| Crystal | Symmetry | System | Functional | Remark | Result |
|---|---|---|---|---|---|
| MgCdZnO3 | Cm | under biaxial strain of +1% in the (001) plane | r2SCAN | doubtful | harmonic mean of the directional hole effective masses 0.843 m_e |
| GaAl2As3 | P3m1 | - | PBEsol | - | cell volume per atom 22.8 Å³/atom |
| FeBN2 | P-6m2 | - | WC | - | total DOS at the Fermi energy 0.425 states/eV per atom; average band velocity magnitude at EF 3.179 10⁵ m/s |
| Fe2TaNbO8 | Imm2 | - | PBEsol | not the ground state | crystal density 6.389 g/cm³; average nearest-neighbor distance 1.944 Å; unit-cell parameter a 6.621 Å; unit cell dimension b 6.632 Å; lattice constant c 6.079 Å; mean distance between the iron site and the 6 closest atoms 2.024 Å |